O vacancy with added S near the amorphous HfO₂/amorphous In₂O₃ interface, 0.6 Å from interface 1 on the amorphous In₂O₃ side by HISS (remark: one site in one model; shallow levels aren't counted; the passivant doesn't stay bonded at the defect; includes a wider rearrangement of the stack; a more oxidized form may be more stable) => stable charge with the Fermi level at the VBM of amorphous In2O3 6 e